Computed values

trigonal SnZnCu2O4 (space group P-3m1) by MACE-MPA-0 (machine-learned potential) → volume 13.7 Å³ per atom